DFT results

compound & symmetry & case & experiment & theory & remark & result \\
\hline
α-V2O5 & - & biaxial ε∥ = -3%, (100) plane & unstrained V2O5 (Pmmn): band gap = 2.4 eV & HSE06 & - & computed Eg 3.24 eV \\
Ga2MgS4 & Cmcm, no. 63 & - & - & PBEsol & - & B0 86 GPa \\
TiNbCu2 & P4/mmm & - & - & PBEsol & - & B0 160 GPa \\
Cu2Nb & P6/mmm, no. 191 & - & - & r2SCAN+rVV10 & - & DOS near EF (about ±0.2 eV) 0.302 states/eV per atom; avg. Fermi velocity vF 5.322 10⁵ m/s \\
GaAl3NAs3 & P3m1 & - & - & optB88-vdW & doubtful: it includes the strain energy of another functional's geometry & enthalpy of formation -0.47 eV per atom \\
InTlCl3 & R3, no. 146 & biaxial ε∥ = -0.75%, (0001) plane & - & HSE06 & - & computed Eg 2.64 eV \\
SrPd4Ag & F-43m & - & - & r2SCAN+SOC & - & mean atomic volume 18.4 Å3/atom \\
Ga2ScLa & P4/mmm, no. 123 & -0.5% strain applied along the [001] axis & - & HISS & - & lowest zone-center optical phonon frequency (negative if imaginary) 86.70 cm-1 \\
Nb3Pd & Pm-3n & - & - & PBEsol & - & DOS near EF (about ±0.4 eV) 1.116 states/eV per atom; Voigt–Reuss–Hill shear modulus 75.51 GPa; VRH Young's modulus 201.6 GPa; C11 367.5 GPa; C12 121.5 GPa; C44 53.88 GPa \\
Mo3TiSe2Te6 & P3m1, no. 156 & +1% strain applied along the [1-100] axis & - & optB88-vdW & - & DOS near EF (about ±0.4 eV) 0.314 states/eV per atom \\
F & I4/m, no. 87 & at 1 GPa & - & PET-OMat-S+D3(BJ) (machine-learned potential) & - & lowest zone-center optical phonon frequency (negative if imaginary) -30.28 cm-1 \\
Hf4ZrTiSn2 & I4/mmm & - & - & PBEsol & - & enthalpy of formation -0.31 eV per atom \\
1T-ZrTe2 & P-3m1, no. 164 & +3% strain applied along the [11-20] axis & - & r2SCAN & - & DOS near EF (about ±0.2 eV) 0.193 states/eV per atom; avg. Fermi velocity vF 3.652 10⁵ m/s \\
BaSrAuSb & F-43m & - & - & HSE06 & - & lowest zone-center optical phonon frequency (negative if imaginary) 42.92 cm-1 \\
Hg4ZnMgSe4Te2 & Cm, no. 8 & - & - & PBEsol & without LO-TO splitting & highest Γ-point phonon frequency 258 cm-1 \\
In2EuO4I & P4/mmm, no. 123 & - & - & HSE06 & - & largest local magnetic moment (spin contribution) 6.001 μ_B \\